{"compound": "PtSeS", "space_group": "P3m1, trigonal", "method": "DFT (r2SCAN)", "remark": "doubtful: it includes the strain energy of another functional's geometry", "alloy formation enthalpy from the P-3m1 parent compounds PtS2 and PtSe2 [meV atom⁻¹]": 12.68}